Calculated properties

Tricarbonyl(2,3-dimethylbutadiene)ruthenium adsorbed on a full inhibitor layer of (dimethylamino)trimethylsilane (bound by SiMe3(NMe2) + H* → SiC3H9* + C2H7N; 2.8 per nm²), less one molecule per cell, on amorphous SiO2 with 4.1 OH per nm² (1.45 nm² cell, gas at 10 Pa) was studied in transition-state theory on optB88-vdW//r2SCAN+rVV10 (remark: not checked against measurements; one patch of a glass that a learned potential made; the slab has a lower form; with estimated vibrations), where its lg θeq for molecular adsorption at 250 °C, with no reactions considered equals -7.1.